Simulation summary

DFT-r2SCAN predicts that NaCa2Ga2N2H (space group I4/mmm) has a total magnetic moment per atom of 0.00 Bohr magnetons per atom. r2SCAN+rVV10 gives AgGe2P3 (space group Imm2, orthorhombic) a total magnetic moment per atom of 0.00 Bohr magnetons per atom. DFT-r2SCAN gives MoCu3Ga3 (space group R3, rhombohedral) a total magnetic moment per atom of 0.00 Bohr magnetons per atom. DFT-PBEsol predicts that ordered ScSe0.5S0.5 (space group P63/mmc, hexagonal) has a total magnetic moment per atom of 0.00 Bohr magnetons per atom. r2SCAN+U gives Pb3Cu2O4 (space group P4/mnc, tetragonal) a total magnetic moment per atom of 0.00 Bohr magnetons per atom. DFT-r2SCAN predicts that Ca2OBr2 (space group P21/m, monoclinic) has a total magnetic moment per atom of 0.00 Bohr magnetons per atom. DFT-r2SCAN gives Ca (space group I4/mmm, tetragonal) a total magnetic moment per atom of 0.00 Bohr magnetons per atom. DFT-r2SCAN predicts that Li5Ti10VO20 (space group I-4, tetragonal) has a total magnetic moment per atom of 0.00 Bohr magnetons per atom. r2SCAN+U predicts that CrTaO4 (space group Pmc21, orthorhombic) (remark: the magnetic order is undecided) has a total magnetic moment per atom of 0.50 Bohr magnetons per atom. HSE06+D3 predicts that Ca2Sb2Te2S3 (space group P-3m1, trigonal) has a total magnetic moment per atom of 0.00 Bohr magnetons per atom. r2SCAN+rVV10 predicts that Hf3Mo4S14 (space group P312, trigonal) has a total magnetic moment per atom of 0.00 Bohr magnetons per atom. DFT-r2SCAN gives TlGdTi2O6 (space group Pmc21) (remark: the magnetic order is undecided) a total magnetic moment per atom of 0.00 Bohr magnetons per atom. DFT-r2SCAN predicts that RhGe2 (space group C2/m, monoclinic) has a total magnetic moment per atom of 0.00 Bohr magnetons per atom. DFT-r2SCAN predicts that CsBiSc2O6 (space group R-3, rhombohedral) has a total magnetic moment per atom of 0.00 Bohr magnetons per atom. r2SCAN+rVV10 predicts that WS4 (space group Ibam, orthorhombic) has a total magnetic moment per atom of 0.00 Bohr magnetons per atom. DFT-r2SCAN predicts that LiZnGeTaN4 (space group I-4, tetragonal) has a total magnetic moment per atom of 0.00 Bohr magnetons per atom. DFT-r2SCAN gives WRe3Ir2Al4 (space group P4mm, tetragonal) a total magnetic moment per atom of 0.00 Bohr magnetons per atom. DFT-r2SCAN gives Pd2AuCd (space group P4/mmm, tetragonal) a total magnetic moment per atom of 0.00 Bohr magnetons per atom. DFT-r2SCAN predicts that KTeO3 (space group Fm-3m, cubic) has a total magnetic moment per atom of 0.00 Bohr magnetons per atom. DFT-PBEsol gives DyScZn2Ga2 (space group P3m1, trigonal) (remark: 4f moments left out) a total magnetic moment per atom of 0.00 Bohr magnetons per atom. r2SCAN+U predicts that CdMnO3 (space group Pnma, orthorhombic) (remark: the magnetic order is undecided) has a total magnetic moment per atom of 0.60 Bohr magnetons per atom. r2SCAN+rVV10 gives Na2(H2O2)(PF6)2 (space group P-1) a total magnetic moment per atom of 0.00 Bohr magnetons per atom. DFT-r2SCAN gives filled skutterudite YFe4P12 a total magnetic moment per atom of 0.00 Bohr magnetons per atom. DFT-r2SCAN gives ScZr2C3 (space group Immm) a total magnetic moment per atom of 0.00 Bohr magnetons per atom.